DFT results

Within LDA, SnGeTe3 in P-31m (remark: without LO-TO splitting) is found to have a maximum zone-center phonon frequency (no LO-TO splitting) of 274 cm-1.

Pt5Ni7 in C2/m was studied in MEAM (force field) (remark: without LO-TO splitting), where its maximum zone-center phonon frequency (no LO-TO splitting) equals 252 cm-1.

Within PBEsol, hexagonal VNi6Ge6 in P6/mmm (remark: without LO-TO splitting) is found to have a maximum zone-center phonon frequency (no LO-TO splitting) of 372 cm-1.

orthorhombic TiNbNi in Ima2 was studied in PET-OMat-S (machine-learned potential) (remark: without LO-TO splitting), where its maximum zone-center phonon frequency (no LO-TO splitting) equals 323 cm-1.

Within r²SCAN, tetragonal Fe5Pt3Pd2 in P4/mmm (remark: without LO-TO splitting) is found to have a maximum zone-center phonon frequency (no LO-TO splitting) of 257 cm-1.

rhombohedral MnHfF6 in R-3 was studied in PBEsol (remark: without LO-TO splitting), where its maximum zone-center phonon frequency (no LO-TO splitting) equals 641 cm-1.

Within SevenNet-0+D3(BJ) (machine-learned potential), AlB3N2P2 in Cm (remark: without LO-TO splitting) is found to have a maximum zone-center phonon frequency (no LO-TO splitting) of 1067 cm-1.

orthorhombic MnFeNi2 in Pmmm was studied in PET-OMat-S (machine-learned potential) (remark: not the ground state; doubtful: it relaxed to a cell whose proportions differ from the given one's by over 8%; without LO-TO splitting), where its maximum zone-center phonon frequency (no LO-TO splitting) equals 274 cm-1.